Simulation summary

With r²SCAN molecular dynamics, we obtain for the recoil ejection of Al(NH2) from the surface of AlN(0001), with NH2 on three in four of the top Al atoms and NH3 on the rest (kick along the outward normal to the group Al(NH2) as a whole, which has 3 Al-N bonds to the surface and whose Al lies 2.42 Å below the highest atom, 1.00 nm² cell at 0 K, one trajectory after a recoil of 13.92 eV, the departing fragment being the kicked atoms with any ligands that hung on them, less any that have broken away) (remark: may be off, as the trajectory didn't conserve energy well) a rise of the departing fragment (at 6.83 fs) of 0.53 Å, a rise of the departing fragment (at 13.69 fs) of 1.01 Å, a rise of the departing fragment (at 22.43 fs) of 1.51 Å, a rise of the departing fragment (at 34.38 fs) of 2.02 Å, a rise of the departing fragment (at 50.88 fs) of 2.51 Å and a rise of the departing fragment (at 73.38 fs) of 3.02 Å. With r²SCAN molecular dynamics, we obtain for the recoil ejection of Hf from the surface of reconstructed clean m-HfO2(001) surface, subsequently with O exchanged for 2 F (0.9 per nm²) (kick along the outward normal to the Hf atom, which has 5 Hf-O and 1 Hf-F bonds to the surface and lies 1.20 Å below the highest atom, 1.06 nm² cell at 0 K, one trajectory after a recoil of 18.36 eV, the departing fragment being the kicked atoms with any ligands that hung on them, less any that have broken away) a rise of the departing fragment (at 115.26 fs) of 3.53 Å, a rise of the departing fragment (at 145.26 fs) of 4.01 Å, a rise of the departing fragment (at 180.13 fs) of 4.51 Å and a rise of the departing fragment (at 219.9 fs) of 5.02 Å. With r²SCAN molecular dynamics, we obtain for the recoil ejection of Zr from the surface of fluorinated monoclinic ZrO2(001), with 7.5 bridging F per nm² (kick along the outward normal to the Zr atom, which has 4 Zr-O and 2 Zr-F bonds to the surface and lies 1.14 Å below the highest atom, 1.07 nm² cell at 0 K, one trajectory after a recoil of 13.94 eV, the departing fragment being the kicked atoms with any ligands that hung on them, less any that have broken away) a rise of the departing fragment (at 9.81 fs) of 0.52 Å, a rise of the departing fragment (at 21.28 fs) of 1.05 Å, a rise of the departing fragment (at 34.53 fs) of 1.58 Å, a rise of the departing fragment (at 47.63 fs) of 2.01 Å, a rise of the departing fragment (at 68.25 fs) of 2.55 Å and a rise of the departing fragment (at 98.56 fs) of 3.00 Å. Calculations on the recoil ejection of Cu from the surface of H-modified Cu(111) (6.1 H nm⁻² added to the bare surface) (kick along the outward normal to the Cu atom, which has 9 Cu-Cu and 2 Cu-H bonds to the surface and lies 0.94 Å below the highest atom, 0.66 nm² cell at 0 K, one trajectory after a recoil of 5.279 eV, the departing fragment being the kicked atoms with any ligands that hung on them, less any that have broken away) with r²SCAN molecular dynamics yield a rise of the departing fragment (at 134.28 fs) of 3.51 Å and a rise of the departing fragment (at 181.59 fs) of 4.00 Å. Calculations on the recoil ejection of ZnCl from the surface of wurtzite ZnO (10-10) slab, initially bare and then modified by exchanging O for 2 Cl (0.7 per nm²) (7.225 eV recoil along the outward surface normal applied to ZnCl as a unit, bridging ligands included, 2 Zn-O, 1 Zn-Cl and 1 Cl-Zn surface bonds, Zn 1.71 Å beneath the topmost atom, 1.34 nm² supercell, T = 0 K, single MD trajectory, fragment taken as the kicked atoms with any ligands carried along, less any that detached) with r²SCAN molecular dynamics (remark: may be off, as the trajectory didn't conserve energy well) yield a rise of the departing fragment (at 15.16 fs) of 0.55 Å, a rise of the departing fragment (at 31.61 fs) of 1.07 Å, a rise of the departing fragment (at 49.61 fs) of 1.56 Å, a rise of the departing fragment (at 70.61 fs) of 2.01 Å, a rise of the departing fragment (at 103.6 fs) of 2.52 Å and a rise of the departing fragment (at 157.6 fs) of 3.01 Å. Calculations on the recoil ejection of MoN from the surface of N-modified Mo(110) (1.2 N nm⁻² added to the bare surface) (MoN kicked as a unit along the outward surface normal, shared ligands included, 10 Mo-Mo and 3 N-Mo surface bonds, Mo 1.10 Å below the topmost atom, 0.84 nm² supercell, T = 0 K, one 9.319 eV recoil trajectory, fragment taken as the kicked atoms with whatever ligands clung to them, less any lost) with r²SCAN molecular dynamics yield a rise of the departing fragment (at 14.29 fs) of 0.55 Å, a rise of the departing fragment (at 28.73 fs) of 1.00 Å, a rise of the departing fragment (at 46.93 fs) of 1.50 Å, a rise of the departing fragment (at 63.65 fs) of 2.00 Å, a rise of the departing fragment (at 83.3 fs) of 2.51 Å and a rise of the departing fragment (at 114.18 fs) of 3.02 Å.